Task: estimate the PET-OMat-S (machine-learned potential) result for AgCdLi₂ (space group F4̄3m).
Answer: heat of formation -0.25 eV atom⁻¹